First-principles data

Crystal; Case; Functional; Number of unpaired electrons (nα − nβ) at r = 0.35 Å; Number of unpaired electrons (nα − nβ) at r = 0.4 Å; Number of unpaired electrons (nα − nβ) at r = 0.45 Å; Number of unpaired electrons (nα − nβ) at r = 0.5 Å; Number of unpaired electrons (nα − nβ) at r = 0.6 Å; Number of unpaired electrons (nα − nβ) at r = 0.7 Å
an isolated pair of neutral B and Zn atoms; lowest electronic state found, spin-unrestricted; scalar-relativistic r2SCAN; 1; 1; 1; 1; 3; 3